Calculated properties

| crystal | symmetry | system | method | result |
|---|---|---|---|---|
| Sn3Ge11 | R3m, no. 160 | - | r2SCAN meta-GGA | lattice parameter a 4.157 Å; lattice parameter c 71.34 Å |
| Ga6Ir4Y (0 0 1) | I-42m, no. 121 | 13.8 Å film | HSE06 hybrid DFT | E_vac − EF 4.45 eV |